DFT results

Q: What does WC give for Cr4 Mo1 Ta1 V2 (space group Pmmm, #47)?
A: The near-Fermi-level density of states (DOS, window half-width ≈ 0.2 eV) is 0.667 states/eV per atom.

Task: estimate the GGA-PBEsol result for YW4Cu3O12 (space group Im-3).
Answer: frequency of the lowest Γ-point optical mode (negative values denote imaginary frequencies) 35.91 1/cm

Task: estimate the r²SCAN result for C1 Cd1 Hf1 Zr1 (space group Amm2, #38).
Answer: average volume per atom 17.4 Å^3/atom

Task: estimate the GGA-PBEsol result for Te3 Ti1 (space group P4/mmm, #123) (+1% biaxial strain in the (110) plane).
Answer: cell parameter a 4.276 Å, cell length c 6.113 Å, crystallographic density Dx 6.400 g/cm3, mean nearest-neighbour (NN) spacing 3.005 Å, smallest first-neighbour distance of tellurium 3.005 Å and maximum first-shell bond length around tellurium 3.057 Å